Computed values

La3CeNd2N6 (C2/m) by DFT-r2SCAN -> plasma frequency 2.70 eV, rms Fermi velocity 4.53 ×10⁵ m/s, resistivity times mean free path 31.3 ×10⁻¹⁶ Ω m², lowest plasma frequency 2.60 eV, highest plasma frequency 2.86 eV, resistivity times mean free path along best axis 27.9 ×10⁻¹⁶ Ω m²